We ran ωB97M-V//ωB97X-D3(BJ) on gaseous Pt(OH)(dmap)⁻ (anion of: (1-dimethylamino-2-propoxo)(hydroxo)platinum) and found that its ground-state 2S + 1 value is 2.
We ran r²SCAN + SOC + Boltzmann transport on α-molybdenum monoboride (remark: the same calculation in r2SCAN missed its lab check) and found that its phonon-limited electrical resistivity along a at 373 K is 16.7 micro-ohm cm, its ρc(373 K), phonon-limited is 22.7 micro-ohm cm and its directionally averaged electron-phonon resistivity at 373 K is 18.3 micro-ohm cm.
When an O atom (bonded to 4 In; 3.22 Å from the defect) at interstitial H (charge +1; as a hydroxyl; nearest metals Zn at 2.3 Å, In at 2.4 Å, In at 2.4 Å, In at 2.6 Å and In at 3.7 Å) in non-crystalline In-Zn oxide of metal composition In:Zn = 5:1 is calculated with HSE06 on r²SCAN geometries (remark: such values missed their lab check; a learned potential made the glass), the ¹⁷O NMR quadrupolar coupling parameter C_Q is 2.19 MHz.
When the reaction O-Ni(C5H5)* + H2S → O-Ni(SH)* + CpH (co-reactant's ligand exchange; following O-H* + NiCp2 → O-Ni(C5H5)* + CpH; the grafted Ni is bonded to one O of the surface) on α-cristobalite SiO2(101) with 4.9 single silanols per nm² (1.63 nm² cell) is calculated with r²SCAN+rVV10, the product-state bond length of the newly formed Ni–S bond is 2.14 Å.
When an O atom (bonded to 1 In, 1 Ga and 2 Zn; 2.56 Å from the defect) at an O vacancy with one H 2.9 Å away (charge -1; as H on metal; the missing O was bonded to 1 Ga and 2 Zn; the metals nearest to the vacant site are Ga at 1.5 Å, Zn at 1.7 Å, Zn at 1.8 Å, Zn at 2.7 Å and Ga at 3.3 Å) in a-In–Ga–Zn–O with cation ratio In:Ga:Zn = 1:3:6 is calculated with HSE06 on r²SCAN geometries (remark: such values missed their lab check; a learned potential made the glass; metals trap two of the electrons, and in HSE06 such forms are almost never as stable as charge +1), the ¹⁷O NMR quadrupolar coupling parameter C_Q is -2.75 MHz.
We ran GGA-PBEsol on the band of the Mo-Cl stretch of Cl bonded to Mo (one mode per cell) at the reacting site after the step MoO2Cl2 → MoO2Cl* + Cl* on GaAs(110), clean surface (1.4 nm² cell) (remark: not checked against measurements; the product may have lower forms) and found that its IIR per cell (E ⊥ surface) is 38 km/mol.
When the nitrogen–silicon complex (N_O–Si_Al) in rhombohedral lanthanum aluminate (charge +4, C1 symmetry, local vibrational mode: the 2nd highest of 5 found about its light atoms) is calculated with RPBE at r²SCAN's lattice (remark: its lab check passed, but had no case like this), the ω_harm is 1002 1/cm.
When an interstitial oxygen atom paired with a substitutional phosphorus atom on the molybdenum site in molybdenum (Im-3m, #229) (108-site supercell) is calculated with PBEsol on rescaled r²SCAN geometries (remark: not checked against measurements; the interaction reaches far, so further shells and periodic images may matter; only an order of magnitude, with no vibrational entropy), the log10 of the equilibrium association constant K = [XY]/([X][Y]) in dilute solution at 100 °C (pair and free-solute concentrations per host atom) is 10.7 and the log10 of the equilibrium association constant K = [XY]/([X][Y]) in dilute solution at 400 °C (pair and free-solute concentrations per host atom) is 6.1.
When CNH2 on Al/Ru-terminated RuAl(110) is calculated with rev-vdW-DF2, the nearest-neighbour C_ads–Ru_surf distance is 1.97 Å, the nearest-neighbour C_ads–Al_surf distance is 2.53 Å, the adsorbate C–N bond length is 1.34 Å and the adsorbate N–H bond length is 1.02 Å.
When the calcium–chlorine complex (Ca_Al–Cl_O) in alpha-alumina (R-3c, #167) (charge +2, spin 1, about C1 symmetry, nucleus: O with 4 Al at 1.88 to 2.11 Å and 1 O at 2.13 Å, 7.16 Å from the atom with the most spin) is calculated with r²SCAN on HSE06 geometries, the ¹⁷O nuclear quadrupole coupling e²Qq/h is -7.32 MHz and the net spin within the atom's Voronoi cell is 0.431 electrons.
We ran DD-RSH-CAM on molybdenum replacing gallium (Mo_Ga) in AlGa7As8 (F-43m, #216) (an ordered alloy, on the 4a site with 4 As neighbours at a mean 2.46 Å) and found that its shortest Mo–As separation, defect charge +1 is 2.45 Å, its magnitude of the Mo displacement from its lattice site for defect charge +1 is 0.07 Å, its shortest Mo–As separation, defect charge 0 is 2.48 Å, its magnitude of the Mo displacement from its lattice site for defect charge 0 is 0.07 Å, its shortest Mo–As separation, defect charge -1 is 2.42 Å and its magnitude of the Mo displacement from its lattice site for defect charge -1 is 0.02 Å.
When sodium replacing carbon (Na_C) in 3C-silicon carbide (charge +2, 1 unpaired electron, Na relaxed off the site, no free-carrier scattering, 1e20 defects/cm³) is calculated with HSE06 (partly with r²SCAN force constants) + T-matrix and Boltzmann transport (remark: the same calculation in r2SCAN missed its lab check on dopants that give free carriers; the defect's scattering is probably a little low; leaves out scattering by the defect's spin or reorientation; from a small supercell, whose images affect the defect strongly; rough, as an atom is too loosely held to be harmonic), the mean defect scattering rate of 2 THz phonons is 1.1 ns⁻¹, the mean defect scattering rate of 3 THz phonons is 180 ns⁻¹, the mean defect scattering rate of 4 THz phonons is 19 ns⁻¹, the mean defect scattering rate of 6 THz phonons is 150 ns⁻¹, the mean defect scattering rate of 8 THz phonons is 160 ns⁻¹ and the mean defect scattering rate of 12 THz phonons is 140 ns⁻¹.
We ran PBEsol on HSE06 geometries on the lutetium–sulfur complex (Lu_Hf–S_O) in monoclinic hafnium oxide (P2_1/c, #14) (charge 0, spin 1/2, on the O site with 3 Hf at a mean 2.08 Å, about C1 symmetry, nucleus: Hf with 6 O at 2.05 to 2.23 Å and 1 S at 2.44 Å, 2.44 Å from the atom with the most spin) (remark: this charge is never the stable one) and found that its net spin within the atom's Voronoi cell is 0.014 electrons.
We ran r²SCAN+rVV10 on r²SCAN geometries on (10-10) cleavage through a layer of substitutional Sc on Ga sites in gallium nitride (P6_3mc, #186) (wurtzite structure, 1.51 Sc per nm² or 1 per 4 primitive cells of the plane, neutral cell, cut between atomic planes 1.84 Å apart, with Ga and N outermost on both sides) (remark: not checked against measurements) and found that its change in the work of rigid separation from the pure host value, per scandium atom is -0.54 eV, its maximum traction under rigid separation (estimated at the r2SCAN peak-traction opening) is 37.0 GPa and its relative change in peak traction compared with the pure crystal, estimated at the r2SCAN peak opening is -4.0 %.
We ran ωB97M-V//ωB97X-D3(BJ) on the gas-phase dissociation LaCl3(NMe3)⁺ (in loosely held pieces) → LaCl2(NMe3) + Cl⁺ (remark: not checked against measurements) and found that its dissociation energy at 0 K is 10.19 eV.
When layered hexagonal (held flat) AlN with Li on 12.5% of the cation sites and Hf on 25% of the cation sites (stress-free, one quasi-random Al30Hf12Li6N48 cell) is calculated with r²SCAN+rVV10 (remark: not checked against measurements), the a-axis length is 3.444 Å and the c is 4.273 Å.
When a Ga dangling bond with three As back-bonds plus an added F atom near the interface between HfO2 and GaAs(110) (0.9 Å into the GaAs from interface 2, the lower (110) face of GaAs against HfO2) is calculated with HISS (remark: one site in one model; the site was built around H, so may be tight; a lower structure may be missing; the passivant also bonds to other atoms; not checked against measurements), the dissociation energy for release of a free F atom, defect charge q = 0 in both initial and final states is 5.52 eV, the fluorine binding energy referenced to the free atom (Fermi energy at the GaAs valence-band maximum, positive if favourable) is 4.20 eV, the binding energy with respect to free atomic fluorine for a mid-gap Fermi level in GaAs (positive means favourable) is 5.01 eV and the binding energy relative to an isolated F atom with the Fermi level at the conduction band minimum of GaAs (positive = bound) is 5.31 eV.
When an O atom (of a hydroxyl; neighbours Zn at 2.01 Å (which has 4 O), Zn at 2.06 Å (4 O), Zn at 2.10 Å (4 O); H at 0.968 Å; 0.97 Å from the defect) at interstitial H (charge +1; as a hydroxyl; nearest metals Zn at 2.6 Å, Zn at 2.6 Å, Zn at 2.7 Å, Zn at 3.1 Å and Ga at 3.4 Å) in non-crystalline Ga-Zn oxide of metal composition Ga:Zn = 1:5 is calculated with r²SCAN with a full core hole (remark: such values missed their lab check; a learned potential made the glass; includes a lasting rearrangement of the glass), the O K-edge NEXAFS onset shift referenced to the same atom without the defect is 1.86 eV and the ΔE_centroid (O K-edge XAS, relative to the same atom without the defect) is 0.65 eV.
We ran PBE0-D3(BJ)//ωB97X-D3(BJ) on SiF4 + AlI3 → SiF3I + AlFI2 (gas-phase ligand exchange) (remark: not checked against measurements; the saddle lies below the separated products) and found that its singlet TS enthalpy relative to isolated reactants (T = 298 K) is 38.4 kJ mol⁻¹.
When gold replacing silicon (Au_Si) in zinc-blende SiGe (F-43m, #216) (an ordered alloy, charge 0, spin 1/2, about Cs symmetry, nucleus: Ge with 3 Si at 2.35 to 2.39 Å and 1 Au at 2.43 Å, 4.06 Å from the atom with the most spin) is calculated with HSE06 hybrid DFT (remark: not the lowest state that a search found; the ground state is unsure; sensitive to the k-mesh), the net spin within the atom's Voronoi cell is 0.062 electrons, the s-orbital spin population in the atom's PAW sphere is 0.003 electrons, the Np↑ − Np↓ in the atom's PAW sphere is 0.030 electrons and the d-projected spin magnetization within the atom's PAW sphere is 0.003 electrons.
We ran optB88-vdW//rev-vdW-DF2 on *HCOOH → *HCOO + *H on CH3*-precovered Ru(0001), 5.9 CH3* nm⁻² (1.02 nm² cell) (remark: not checked against measurements) and found that its reaction energy at infinite separation of the adsorbed species is -1.37 eV.
When the band of the N-C stretch of CH3 bonded to N (mixed with the rock of CH3 bonded to N; N-C stretch of CH2 bonded to C and N; the 2nd highest in wavenumber of 3 such; one mode per cell) at the reacting site after the step Hf(NEtMe)4 → Hf(NEtMe)3* + NEtMe* on bare Ge(100), with buckled dimers (p(2×2)) (1.3 nm² cell) is calculated with rev-vdW-DF2 (remark: the product may have lower forms), the harmonic vibrational wavenumber ν̃ is 1101 1/cm.
When regular silicon-oxygen bond near the interface of amorphous HfO2 on amorphous SiO2 (1.3 Å into the amorphous SiO2 from interface 1, total charge 0, reaction: among the atoms of Si-O + HCl, a step that breaks Cl-H and forms O-H and Si-Cl) is calculated with HISS (remark: one path at one site in one model; a more direct path may be much lower; the climb out of an intermediate well exceeds this barrier; more than one step, with one saddle converged; not checked against measurements), the energy of the transition state relative to the final state is 0.18 eV.
When CH3O on EtCp-precovered Rh(111) (1.9 EtCp/nm²) (1.57 nm² cell) is calculated with r²SCAN+rVV10//rev-vdW-DF2 (remark: the same calculation in rev-vdW-DF2 missed its lab check on clean surfaces; the slab's lower magnetic state isn't used), the formation energy w.r.t. CH4(g) + H2O(g) + H2(g) is 0.95 eV.